DFT results

When the surface reaction CH3C(CH2)CH2(ads) → tmm(ads) + H(ads) on Ru(0001) (tmm: trimethylenemethane) is calculated with r2SCAN+rVV10//rev-vdW-DF2 (remark: the same calculation in rev-vdW-DF2 missed its lab check), the barrier height from the adsorbed reactant to the transition state is 0.38 eV.
We ran r2SCAN+rVV10//rev-vdW-DF2 on the reaction MoI* → Mo* + I* on Mo(110) (remark: the same calculation in rev-vdW-DF2 missed its lab check) and found that its barrier height from the adsorbed reactant to the transition state is 0.18 eV.
When the reaction MoO(OH)Br2* → MoO2Br2* + H* on Si-terminated Mo3Si(110) is calculated with optB88-vdW//rev-vdW-DF2 (remark: the same calculation in rev-vdW-DF2 missed its lab check), the barrier height from the adsorbed reactant to the transition state is 1.25 eV.
We ran RPBE//rev-vdW-DF2 on the reaction Ir(EtCp)(chd)* → Ir(cyclo[C(CHCH3)CHCHCHCH])(chd)* + H* on Ir(111) precovered with 1.2 (EtCp) per nm² (1.61 nm² cell, chd: 1,3-cyclohexadiene) (remark: the reactant is unbound in this method, so this means little) and found that its barrier height from the adsorbed reactant to the transition state is 0.83 eV.
When CH3NCH2(a) → CH3NCH(a) + H(a) on NiAl(110)-Al/Ni is calculated with RPBE//rev-vdW-DF2, the barrier height from the adsorbed reactant to the transition state is 0.52 eV and the apparent activation energy relative to the gas-phase reactant is 0.36 eV.
When c-[C(CH2CH3)(O)CCCHCH]* → CH3CH2C(C)(O)CHCHC* on Rh(211) is calculated with optB88-vdW//rev-vdW-DF2 (remark: the same calculation in rev-vdW-DF2 missed its lab check), the barrier height from the adsorbed reactant to the transition state is 0.63 eV.
When SiI2OCH(CH3)2* dissociation to CH3CH(CH3)O* and SiI2* on the silicon-terminated (021) surface of C49-phase TiSi2 (a < c < b setting) is calculated with optB88-vdW//rev-vdW-DF2 (remark: the same calculation in rev-vdW-DF2 missed its lab check), the barrier height from the adsorbed reactant to the transition state is 0.40 eV.
We ran rev-vdW-DF2 on AlHF(a) → AlH(a) + F(a) on IrAl(110)-Al/Ir (remark: this method missed its lab check; a bond is so stretched that an adsorbate may be little more than its pieces) and found that its barrier height from the adsorbed reactant to the transition state is 1.66 eV.
We ran rev-vdW-DF2 on the reaction Co(tmeda)Cl2* → Co(CH3N(CH2)CH2CH2N(CH3)CH3)Cl2* + H* on Co/Si-terminated CoSi(100) (tmeda: tetramethylethylenediamine) (remark: this method missed its lab check; the barrier may be far too high, as the path may not begin at the reactant's lowest pose) and found that its barrier height from the adsorbed reactant to the transition state is 1.22 eV and its apparent activation energy relative to the gas-phase reactant is -2.50 eV.